| Compound | Symmetry | Case | Functional | Remark | NQCC of ¹¹⁵In [MHz] | Site spin magnetisation (Voronoi-cell integration) [electrons] |
|---|---|---|---|---|---|---|
| cubic In2O3 | - | Li-for-In substitution (Li(In)), charge -1, spin 1/2, on the In site with 6 O at a mean 2.19 Å, about C1 symmetry, nucleus: In with 6 O at 2.09 to 2.28 Å, 2.28 Å from the atom with the most spin | DD-PBE0 on HSE06 geometries | this charge is never the stable one | 183 | -0.005 |
| InGaZnO4 | P2/m, no. 10 | Zn-on-Ga antisite adjacent to interstitial H (Zn(Ga)–H(i)), Ga and Zn ordered in rows, charge +1, spin 1/2, about C1 symmetry, nucleus: In with 6 O at 2.15 to 2.24 Å, 4.66 Å from the atom with the most spin | DD-PBE0 on HSE06 geometries | - | 187 | -0.001 |